1. Hf adatom on a free-standing 1H-MoSe2 monolayer containing a single top-layer Se vacancy, initial adsorption site, atom arriving from below: r²SCAN+rVV10 Bader charge of Hf 1.34 e, Hirshfeld moment of Hf 1.12 μB, net spin moment 4 μB, shortest Hf-Se distance 2.43 Å, shortest Hf-Mo distance 3.40 Å